DFT results

At the r2SCAN+U level, a random alloy of Ti0.5In1.5O3 [C2/c] shows a mean sizes of spin moments in atomic spheres (Ti) of 0.57 μB.